Calculated properties

At the DFT-HSE06 level, Ba3PtO4 (space group I4/mmm) (+1% biaxial strain in the (001) plane, other dimensions held) (remark: without LO-TO splitting) shows a highest zone-center phonon of 614 cm⁻¹.
According to DFT-r2SCAN, Ba1 Mg1 O6 Sr1 Te1 (space group Cm) (remark: doubtful; without LO-TO splitting) has a highest zone-center phonon of 753 cm⁻¹.
At the DFT-PBEsol level, aluminum thiophosphate (space group I4̄) (remark: without LO-TO splitting) shows a highest zone-center phonon of 543 cm⁻¹.
At the DFT-r2SCAN level, B1 Ga4 P5 (space group I4̄m2) (remark: without LO-TO splitting) shows a highest zone-center phonon of 638 cm⁻¹.
According to DFT-r2SCAN, Hf3O (space group R-3c) (remark: without LO-TO splitting) has a highest zone-center phonon of 451 cm⁻¹.
According to DFT-PBEsol, ZrTe (space group P4/nmm) (remark: without LO-TO splitting) has a highest zone-center phonon of 186 cm⁻¹.
According to PET-OMat-S (machine-learned potential), Sb1 V1 Zr1 (space group I4/mmm) (remark: without LO-TO splitting) has a highest zone-center phonon of 284 cm⁻¹.
According to r2SCAN+D3(BJ), Pt2 Se6 Sn1 (space group P3̄m1) (+1% biaxial strain in the (0001) plane) (remark: without LO-TO splitting) has a highest zone-center phonon of 256 cm⁻¹.
At the DFT-HSE06 level, Li2CrOBr5 (space group Cm) (remark: without LO-TO splitting) shows a highest zone-center phonon of 1134 cm⁻¹.
At the PET-MAD-S 1.6 (machine-learned potential) level, Al6 As5 Ga1 Sb2 (space group R3m) (remark: without LO-TO splitting) shows a highest zone-center phonon of 377 cm⁻¹.
According to PET-MAD-S 1.6 (machine-learned potential), ordered LaIn₀.₅Ga₀.₅ (space group P4/mmm) (remark: without LO-TO splitting) has a highest zone-center phonon of 108 cm⁻¹.
At the DFT-PBEsol level, CaSb2SnO6 (space group R3) (+2.25% shear strain between [1-100] and [0001]) (remark: without LO-TO splitting) shows a highest zone-center phonon of 660 cm⁻¹.